First-principles data

At the DFT-r2SCAN level, the neutral Sr vacancy (VSr) (site 1 of 2) in lithium strontium ruthenium oxide (LiSr3Ru2O9) (P-3, no. 147) (45-atom host supercell, chemical potentials taken from the elemental phases) shows a formation enthalpy of 7.38 eV.
According to PET-OMat-S (machine-learned potential), a Ga dopant on a B site (GaB) in zinc-blende boron monoarsenide (1 in every 16 substituted) has a substitution energy of 0.73 eV.
According to DFT-r2SCAN, the (001) surface plane of Ba2TaS2Se2 (I4/mmm, no. 139) (16.1 Å thick film) has a density of states within about 0.2 eV of the Fermi energy of 0.496 states/eV per atom.
According to SevenNet-0 (machine-learned potential), a neutral P-on-Ga antisite defect (PGa) (site 2 of 2) in indium gallium phosphide (In2GaP3) (R3, no. 146) (24-atom host supercell, chemical potentials taken from the elemental phases) has a formation enthalpy of 1.33 eV.
According to DFT-PBEsol, Si substituting for Al (site 3 of 3) in Ca2Pd3Al4Ge (P-4m2) (25% Si) has a density of states within about 0.4 eV of the Fermi energy of 0.446 states/eV per atom.
At the DFT-PBEsol level, the (100) surface plane of Zr-Ti-In compound ZrTi2In5 (I4/mmm, no. 139) (6.4 Å thick film) shows a specific surface energy of 1.33 J/m2.
At the DFT-r2SCAN level, MgTaRuIr (F-43m) shows a cell length a of 6.234 Å, a mass per unit volume of 13.66 g/cc, a mean NN distance of 2.700 Å and a closest atom–atom distance of 2.700 Å.
According to DFT-PBEsol, the (0001) surface plane of magnesium cobalt oxide (MgCoO3) (R-3, no. 148) (9.0 Å thick film) has a specific surface energy of 0.80 J/m2.